Computed values

| formula | space group | system | functional | remark | substitution energy E_sub [eV] |
|---|---|---|---|---|---|
| Pb7Se2Te5 | P-1 | Sb substituting for Pb (site 1 of 4), 1 in 14 | DFT (PBEsol) | - | 1.2 |
| Ta4W5Mo | P4/mmm | Ti substituting for Ta (site 1 of 2), 1 in 16 | DFT (PBEsol) | - | 0.3 |
| ZrTi2TaN4 | P2/m | F_N (next to 2 Ta, 3 Ti and 1 Zr), 1 out of 16 | BEEF-vdW | doubtful: it includes the strain energy of another functional's geometry | -0.5 |
| TaAt4 | C2/m | S substituting for At (site 3 of 3), 1 in 24 | optB86b-vdW | doubtful: it includes the strain energy of another functional's geometry | -0.1 |
| TiZnIn2 | P4/mmm | Ga substituting for Zn, 1 in 8 | r2SCAN+SOC | - | 0.2 |
| Y2Pd6Sb3 | P31m | Sn_Sb, 1 out of 9 | BLYP | doubtful: it includes the strain energy of another functional's geometry | 0.1 |
| Zr2TiNi4Sb4 | I-42m | Bi_Sb (site 1 of 2), 1 out of 12 | HSE06 hybrid DFT | doubtful: it includes the strain energy of another functional's geometry | 0.8 |
| Y6SbP2Se3 | P-1 | S_P, 1 out of 6 | PET-OMAD-S (machine-learned potential) | - | -0.6 |
| Ga4SnSb2Te | I-42m | Se_Te, 1 out of 4 | DFT (PBEsol) | - | -0.3 |
| Nb5V | C2/m | Hf_Nb (site 3 of 3), 1 out of 20 | PET-OMAD-S (machine-learned potential) | - | 0.3 |
| ordered Hf0.5Ti0.5Ag | P4mm | Mo_Hf, 1 out of 8 | DFT (PBEsol) | - | 1.4 |
| Pb3Sn2HgTe6 | Pm | Al_Pb (site 2 of 3), 1 out of 6 | MACE-MPA-0 (machine-learned potential) | - | 0.3 |
| Mg14InSn | P4/mmm | Cd_Mg (site 2 of 5), 1 out of 28 | DFT (PBEsol) | - | -0.3 |
| NbAgGa2 | P4/mmm | Zn_Ga, 1 out of 16 | SevenNet-l3i5 (machine-learned potential) | - | -0.1 |
| half-Heusler TiPtGe | - | vanadium on the titanium site, 1 out of 8 | r2SCAN meta-GGA | doubtful: the run may have ended in a false, metastable or unconverged electronic or spin state | 1.7 |
| ordered Sc5Sb1.5As1.5 | P-62m | Ga_As, 1 out of 6 | DFT (PBEsol) | - | 1.3 |
| Pd2Bi | P-62m | Ag_Pd (13-fold site), 1 out of 18 | r2SCAN meta-GGA | - | 0.5 |
| Sc4SiTe3 | P2/c | Se_Te (site 1 of 3), 1 out of 12 | r2SCAN+SOC | doubtful: it includes the strain energy of another functional's geometry | -1.0 |
| Sr8Sb5Te | I-4 | Ca_Sr (site 1 of 2), 1 out of 16 | TM | doubtful: it includes the strain energy of another functional's geometry | 0.2 |
| D03 Fe3Ga | - | Pb_Ga, 1 out of 8 | SevenNet-0 (machine-learned potential) | - | 2.9 |
| Ta7Cu6 | R-3m | Hf substituting for Ta (12-fold site), 1 in 28 | DFT (PBEsol) | - | 0.0 |
| MgScCu2 | Fm-3m | Sn substituting for Mg, 1 in 8 | r2SCAN+D3(BJ) | - | -0.9 |
| Ru2ZnAl3 | P4/mmm | Li_Zn, 1 out of 4 | rMS-RPBEl | doubtful: it includes the strain energy of another functional's geometry | 0.1 |
| ZrSnS2Se2 | P-1 | Bi_Sn, 1 out of 4 | rVV10 | - | 0.5 |
| ZrTiSe4 | P2/m | Pt substituting for Ti, 1 in 4 | OFR2 | doubtful: it includes the strain energy of another functional's geometry | 2.9 |
| PH4I | P4/nmm | Sn substituting for P, 1 in 8 | rVV10 | - | 3.1 |
| TiSnSe4 | P-3m1 | Hf_Sn, 1 out of 8 | r2SCAN+D3(BJ) | - | -2.8 |
| KNbO3 | P4mm | Hf substituting for Nb, 1 in 6 | HSE06 hybrid DFT | doubtful: it includes the strain energy of another functional's geometry | 0.8 |
| Mo2CoNiSi2 | R3m | Zn substituting for Si (4-fold site), 1 in 8 | PET-OMat-S (machine-learned potential) | - | 0.5 |
| CaV3Sb4 | Fmmm | W_V (site 1 of 2), 1 out of 12 | r2SCAN+SOC | doubtful: it includes the strain energy of another functional's geometry | 1.3 |
| ordered SnS1.25Se0.25Te0.5 | Pm | Br_S (site 5 of 5), 1 out of 10 | vdW-DF2 | doubtful: it includes the strain energy of another functional's geometry | -0.7 |
| Y3ScO | R-3m | C_O, 1 out of 7 | MACE-MPA-0 (machine-learned potential) | - | 5.1 |